According to LAK on r²SCAN geometries, a Ga atom (bonded to 4 O; 2.92 Å from the defect) at an O vacancy holding one H (charge +1; as H on metal; the missing O was bonded to 2 Ga and 1 Zn; nearest metals Ga at 1.9 Å, Zn at 2.4 Å, Ga at 2.9 Å, Ga at 3.0 Å and In at 3.5 Å) in non-crystalline InGaZnO4 (remark: such values missed their lab check; a learned potential made the glass) has a gallium-71 quadrupolar coupling C_Q of 13.4 MHz.
According to r2SCAN meta-GGA, a Ga atom (bonded to 5 O at 1.90 to 2.01 Å) (the higher in coupling of 2 such) in non-crystalline Ga2O3 (defect-free, quenched sample 4) (remark: such values missed their lab check; a learned potential made the glass) has a gallium-71 quadrupolar coupling C_Q of 24.5 MHz and a quadrupole asymmetry parameter η of 0.59.
At the HSE06 on r²SCAN geometries level, a Ga atom (bonded to 4 O; to 5 O without the defect; 2.44 Å from the defect) at an O vacancy (charge +2; the missing O was bonded to 2 Ga and 1 Zn; nearest metals Zn at 1.6 Å, Ga at 2.4 Å, Ga at 2.7 Å, Zn at 3.5 Å and Ga at 3.5 Å) in amorphous In-Ga-Zn oxide (In:Ga:Zn = 2:3:1) (remark: such values missed their lab check; a learned potential made the glass) shows a gallium-71 quadrupolar coupling C_Q of 23.1 MHz.
According to r2SCAN meta-GGA, a Ga atom (bonded to 4 O; 2.64 Å from the defect) at interstitial H (charge -1; as a hydroxyl; nearest metals In at 2.6 Å, In at 2.6 Å, Ga at 2.6 Å, In at 3.0 Å and In at 3.1 Å) in amorphous In-Ga-Zn oxide (In:Ga:Zn = 2:1:1) (remark: such values missed their lab check; a learned potential made the glass; it may ionize in a larger cell; metals trap two of the electrons, and in HSE06 such forms are almost never as stable as charge +1; includes a lasting rearrangement of the glass) has a gallium-71 quadrupolar coupling C_Q of -11.3 MHz and a quadrupole asymmetry parameter η of 0.82.